P4₁2₁2 tellurium dioxide (101)/F-43m silicon carbide (110) junction; r²SCAN+rVV10; work of separation: 2.15 J/m²; shortest distance across: 1.65 Å; interface dipole: -0.911 eV
stack of two WAg₂Se₄ monolayers; r²SCAN+rVV10; normal stiffness: 45.8 GPa/nm; shear stiffness: 26.2 GPa/nm; gap between the layers' outermost nuclei: 2.24 Å
Al0.5625Ga0.4375P/In0.3125Al0.5Ga0.1875As0.25P0.75 on AlP(001); HSE06 + spin-orbit coupling; electron barrier from the first layer into the second: -0.0124 eV; hole barrier from the first layer into the second: -0.336 eV; computed first layer's gap: 2.21 eV; computed second layer's gap: 1.87 eV
Pmmn copper monotelluride (001) on P6₃/mmc tungsten disulfide (0001); r²SCAN+rVV10 with HSE06 band edges (remark: this method failed a lab check: a barrier's change between two metals on one substrate); electron barrier: 0.966 eV; hole barrier: 0.538 eV
F-43m InAs(111)A on P63/mmc MoSe2(0001); r²SCAN+rVV10 with HSE06 band edges; valence offset (film less substrate): 0.770 eV; conduction offset (film less substrate): -0.341 eV
P4/nmm tin monoxide (001)/R-3m nickel bromide (0001) junction; r²SCAN+rVV10; work of separation: 0.212 J/m²; shortest distance across: 3.85 Å; interface dipole: -0.874 eV
monolayer calcium iodide stacked on monolayer MoSSe; HSE06 with r²SCAN's spin-orbit shift; computed lower sheet's gap: 1.94 eV; computed upper sheet's gap: 4.65 eV
F-43m boron arsenide (110)/F-43m ScNiSb(110) junction; r²SCAN+rVV10; work of separation: 1.57 J/m²; shortest distance across: 2.07 Å; interface dipole: 1.06 eV